Calculated properties

formula  space group  functional  remark  result  experiment
Ti5Nb3  P4/mmm  PET-OMAD-S (machine-learned potential)  -  shear modulus (Hill average) 14.13 GPa; Young's modulus (Hill average) 40.69 GPa; elastic constant C11 131.1 GPa; elastic constant C12 97.91 GPa; elastic constant C13 105.5 GPa; elastic constant C33 149.0 GPa  -
CuAgZnTiS4  I-4  PET-OMAD-S (machine-learned potential)  -  shear modulus (Hill average) 20.03 GPa; Young's modulus (Hill average) 55.32 GPa; elastic constant C11 98.55 GPa; elastic constant C12 71.34 GPa; elastic constant C13 67.55 GPa; elastic constant C33 89.93 GPa  -
ordered Hg0.5Zn0.5Se0.75S0.25  C2  PET-OMAD-S (machine-learned potential)  -  shear modulus (Hill average) 20.97 GPa; Young's modulus (Hill average) 56.19 GPa; highest zone-centre vibration of the computed cell 298.8 cm⁻¹; energy of mixing from HgZnS2 and HgZnSe2 in the I-42d structure 3.087 meV/atom; Poisson's ratio (Hill average) 0.340; longitudinal speed of sound in a polycrystal 3.560 km/s  -
Pt4Cu  I4/mmm  PET-OMat-S (machine-learned potential)  -  shear modulus (Hill average) 56.72 GPa; Young's modulus (Hill average) 156.4 GPa; elastic constant C11 336.6 GPa; elastic constant C12 136.4 GPa; elastic constant C13 186.2 GPa; elastic constant C33 245.6 GPa  -
FrAu3S2  P-3m1  PET-MAD-S 1.6 (machine-learned potential)  -  shear modulus (Hill average) 5.44 GPa; Young's modulus (Hill average) 13.96 GPa; elastic constant C11 23.60 GPa; elastic constant C12 10.87 GPa; elastic constant C13 7.11 GPa; elastic constant C33 10.42 GPa  -
WAu4  R-3m  PET-OMat-S (machine-learned potential)  -  shear modulus (Hill average) 12.07 GPa; Young's modulus (Hill average) 35.32 GPa; elastic constant C11 200.7 GPa; elastic constant C12 186.2 GPa; elastic constant C13 119.2 GPa; elastic constant C33 183.3 GPa  -
Y4SbS3  I4/mmm  PET-MAD-S 1.6 (machine-learned potential)  -  shear modulus (Hill average) 43.93 GPa; Young's modulus (Hill average) 111.8 GPa; elastic constant C11 198.1 GPa; elastic constant C12 18.63 GPa; elastic constant C13 23.81 GPa; elastic constant C33 210.5 GPa  -
LaScSbTe  R3m  MACE-MPA-0 (machine-learned potential)  -  shear modulus (Hill average) 29.83 GPa; Young's modulus (Hill average) 75.89 GPa; elastic constant C11 93.67 GPa; elastic constant C12 31.71 GPa; elastic constant C13 42.38 GPa; elastic constant C33 79.09 GPa  -
Cd4Br5Cl3  Pm  rVV10  -  shear modulus (Hill average) 9.99 GPa; Young's modulus (Hill average) 26.19 GPa; highest zone-centre vibration of the computed cell 207.4 cm⁻¹; energy of mixing from CdBr2 and CdCl2 in the R-3m structure 3.368 meV/atom; Poisson's ratio (Hill average) 0.311  -
NaSc2BiO6  R3  SevenNet-0 (machine-learned potential)  -  shear modulus (Hill average) 47.60 GPa; Young's modulus (Hill average) 124.8 GPa; elastic constant C11 188.0 GPa; elastic constant C12 94.41 GPa; elastic constant C13 69.87 GPa; elastic constant C33 157.8 GPa  -
Cs4Cu3Ag  Pmm2  MACE-MPA-0 (machine-learned potential)  -  shear modulus (Hill average) 5.47 GPa; Young's modulus (Hill average) 14.17 GPa; highest zone-centre vibration of the computed cell 179.5 cm⁻¹; Poisson's ratio (Hill average) 0.295; longitudinal speed of sound in a polycrystal 2.151 km/s; transverse speed of sound in a polycrystal 1.159 km/s  -
Ti3MoSi2  Cmmm  PET-OMAD-S (machine-learned potential)  -  shear modulus (Hill average) 66.15 GPa; Young's modulus (Hill average) 173.8 GPa; Poisson's ratio (Hill average) 0.314; longitudinal speed of sound in a polycrystal 6.609 km/s; transverse speed of sound in a polycrystal 3.441 km/s; elastic Debye temperature 468.5 K  -
Ba2CN2Cl2  C2/m  PBEsol  -  shear modulus (Hill average) 12.62 GPa; Young's modulus (Hill average) 34.25 GPa; highest zone-centre vibration of the computed cell 1996 cm⁻¹; Poisson's ratio (Hill average) 0.357; longitudinal speed of sound in a polycrystal 3.861 km/s; transverse speed of sound in a polycrystal 1.819 km/s  -
Nb6CuAg3  Amm2  PET-OMat-S (machine-learned potential)  -  shear modulus (Hill average) 49.34 GPa; Young's modulus (Hill average) 132.8 GPa; highest zone-centre vibration of the computed cell 234.1 cm⁻¹; energy of mixing from Nb3Cu2 and Nb3Ag2 in the I4/mmm structure 15.20 meV/atom; Poisson's ratio (Hill average) 0.345; longitudinal speed of sound in a polycrystal 4.841 km/s  -
B4NP2As  Pm  PET-MAD-S 1.6 (machine-learned potential)  -  shear modulus (Hill average) 98.89 GPa; Young's modulus (Hill average) 250.5 GPa; Poisson's ratio (Hill average) 0.267; Vickers hardness (empirical estimate) 14.93 GPa; longitudinal speed of sound in a polycrystal 9.053 km/s; transverse speed of sound in a polycrystal 5.108 km/s  -
Ta6AgSn  Pm-3  SevenNet-0 (machine-learned potential)  doubtful: the cell is unstable against strain in DFT  shear modulus (Hill average) 51.64 GPa; Young's modulus (Hill average) 142.8 GPa; elastic constant C11 266.3 GPa; elastic constant C12 172.2 GPa; elastic constant C44 54.97 GPa; Poisson's ratio (Hill average) 0.383  -
YHfP2  R-3m  PET-MAD-S 1.6 (machine-learned potential)  -  shear modulus (Hill average) 68.31 GPa; Young's modulus (Hill average) 169.7 GPa; elastic constant C11 195.7 GPa; elastic constant C12 51.32 GPa; elastic constant C13 80.70 GPa; elastic constant C33 170.6 GPa  -
Al4NAs2Bi  I-4  PET-OMAD-S (machine-learned potential)  -  shear modulus (Hill average) 36.14 GPa; Young's modulus (Hill average) 93.83 GPa; elastic constant C11 112.1 GPa; elastic constant C12 61.47 GPa; elastic constant C13 60.94 GPa; elastic constant C33 107.2 GPa  -
GaAlBP3  P3m1  PET-MAD-S 1.6 (machine-learned potential)  -  shear modulus (Hill average) 65.46 GPa; Young's modulus (Hill average) 160.6 GPa; elastic constant C11 179.6 GPa; elastic constant C12 51.79 GPa; elastic constant C13 45.23 GPa; elastic constant C33 242.5 GPa  -
HfZr2MoN4  I4/mmm  PET-OMat-S (machine-learned potential)  -  shear modulus (Hill average) 98.16 GPa; Young's modulus (Hill average) 260.9 GPa; elastic constant C11 499.1 GPa; elastic constant C12 132.9 GPa; elastic constant C13 114.7 GPa; elastic constant C33 569.9 GPa  -
RuCu3  Pm-3m  SevenNet-0 (machine-learned potential)  -  shear modulus (Hill average) 50.13 GPa; Young's modulus (Hill average) 137.4 GPa; elastic constant C11 214.1 GPa; elastic constant C12 158.1 GPa; elastic constant C44 73.99 GPa; Poisson's ratio (Hill average) 0.370  -
post-perovskite magnesium metagermanate  Cmcm  PBEsol  -  shear modulus (Hill average) 70.40 GPa; Young's modulus (Hill average) 186.6 GPa; Poisson's ratio (Hill average) 0.325; longitudinal speed of sound in a polycrystal 7.195 km/s; transverse speed of sound in a polycrystal 3.661 km/s  MgGeO3 (ilmenite structure, R-3): longitudinal speed of sound = 7.97 km/s (polycrystal), transverse speed of sound = 4.21 km/s (polycrystal)
KInSe  Cmcm  PBEsol  -  shear modulus (Hill average) 6.83 GPa; Young's modulus (Hill average) 18.99 GPa; Poisson's ratio (Hill average) 0.390  -
Be3Zn5S7Se  P3m1  PET-MAD-S 1.6 (machine-learned potential)  -  shear modulus (Hill average) 40.68 GPa; Young's modulus (Hill average) 104.2 GPa; elastic constant C11 132.0 GPa; elastic constant C12 55.56 GPa; elastic constant C13 42.53 GPa; elastic constant C33 169.3 GPa  -
CuAgBi2O4  C2/m  PBEsol0  -  shear modulus (Hill average) 20.12 GPa; Young's modulus (Hill average) 53.86 GPa; highest zone-centre vibration of the computed cell 669.9 cm⁻¹; energy of mixing from CuBiO2 and AgBiO2 in the C2/m structure -2.558 meV/atom; Poisson's ratio (Hill average) 0.338; longitudinal speed of sound in a polycrystal 3.221 km/s  -
YAgSe2  P-3m1  PET-OMat-S+D3(BJ) (machine-learned potential)  -  shear modulus (Hill average) 21.19 GPa; Young's modulus (Hill average) 57.51 GPa; elastic constant C11 106.0 GPa; elastic constant C12 50.20 GPa; elastic constant C13 44.90 GPa; elastic constant C33 111.7 GPa  -
ordered ZnS0.25Te0.75  Cm  PET-OMat-S (machine-learned potential)  -  shear modulus (Hill average) 23.38 GPa; Young's modulus (Hill average) 60.12 GPa; Poisson's ratio (Hill average) 0.286; longitudinal speed of sound in a polycrystal 3.874 km/s; transverse speed of sound in a polycrystal 2.121 km/s; elastic Debye temperature 234.7 K  -
Ti2VAlC2  P3m1  MACE-MPA-0 (machine-learned potential)  -  shear modulus (Hill average) 117.5 GPa; Young's modulus (Hill average) 288.6 GPa; elastic constant C11 354.9 GPa; elastic constant C12 117.5 GPa; elastic constant C13 90.48 GPa; elastic constant C33 295.3 GPa  -
NbIn3  I4/mmm  PET-OMat-S (machine-learned potential)  -  shear modulus (Hill average) 40.86 GPa; Young's modulus (Hill average) 106.1 GPa; elastic constant C11 137.6 GPa; elastic constant C12 92.30 GPa; elastic constant C13 42.13 GPa; elastic constant C33 161.4 GPa  -
CaYRu2Si2  P4mm  PET-OMat-S (machine-learned potential)  -  shear modulus (Hill average) 48.72 GPa; Young's modulus (Hill average) 121.8 GPa; elastic constant C11 190.9 GPa; elastic constant C12 61.92 GPa; elastic constant C13 47.23 GPa; elastic constant C33 89.94 GPa  -
InAl4BiSb4  Cm  PET-MAD-S 1.6+D3(BJ) (machine-learned potential)  -  shear modulus (Hill average) 24.56 GPa; Young's modulus (Hill average) 63.21 GPa; Poisson's ratio (Hill average) 0.286; longitudinal speed of sound in a polycrystal 4.057 km/s; transverse speed of sound in a polycrystal 2.219 km/s; elastic Debye temperature 235.6 K  -
Nb2TiSiC4  P3m1  PET-OMat-S (machine-learned potential)  -  shear modulus (Hill average) 57.97 GPa; Young's modulus (Hill average) 156.5 GPa; elastic constant C11 263.5 GPa; elastic constant C12 109.9 GPa; elastic constant C13 143.9 GPa; elastic constant C33 245.2 GPa  -